Computed values

zircon-type LuCrO₄ was studied in GGA-PBE, where its D_calc equals 6.21 g cm⁻³, its decomposition energy ΔE_d (compound minus competing phases) equals -36 meV atom⁻¹, its E_coh per atom equals 6.05 eV per atom and its density of states at the Fermi level equals 0.63 per eV per atom.

Within r²SCAN, LiLa in Pm3̄m, No. 221 is found to have a net magnetic moment μ of 0.31 μB per atom.

CsAgI₂ in P4/nmm, No. 129 was studied in HSE, where its V/N equals 44.2 Å3/atom.

CrSi₂O₆ in C2, No. 5 was studied in r2SCAN+U (remark: the magnetic order is undecided), where its net magnetic moment μ equals 0.22 μB per atom.

Pa₃Rh₃Sb₄ in I4̄3d, No. 220 was studied in r2SCAN+rVV10, where its net magnetic moment μ equals 0.00 μB per atom.

Within r²SCAN, MnGa₂N₃ in Imm2, No. 44 is found to have a formation energy of -0.47 eV per atom.

Within r²SCAN, benitoite-type BaSnSi₃O₉ is found to have a formation energy of -2.89 eV per atom.

Within derived from HSE06 under pressure (with r2SCAN+rVV10's cells and pressures), K₂NaAlP₂ in Ibam, No. 72 is found to have an abs(∂E_g/∂ln V) (HSE06) of 6.02 eV.

Within r²SCAN, YB2C2 in P4/mbm is found to have a D_calc of 4.38 g cm⁻³, a decomposition energy ΔE_d (compound minus competing phases) of -43 meV atom⁻¹ and a density of states at the Fermi level of 0.184 per eV per atom.

CsPbBiBr₆ in P2₁, No. 4 (gap: HSE06, wavelength: 589, thickness: 500) was studied in an independent-particle absorption spectrum (r2SCAN+rVV10, shifted to HSE06's gap), where its constringence equals 14.1.

BiGeTe3 in R-3 was studied in DFT-LDA, where its net magnetic moment μ equals 0.00 μB per atom.

Within r2SCAN+U, CoU₂O₆ in Immm, No. 71 is found to have a D_calc of 9.56 g cm⁻³.

Within GGA-PBEsol, TiFeH₄ in P4/mmm, No. 123 is found to have a V/N of 6.0 Å3/atom.

Rb2NaVO4 in P-421m was studied in r²SCAN, where its formation energy equals -2.32 eV per atom.

LaPd2Ge2 in P4/nmm (no spin) was studied in r²SCAN, where its V/N equals 19.5 Å3/atom.

Within GGA-PBE, double perovskite Ca₂CrOsO₆ is found to have a formation energy of -2.13 eV per atom.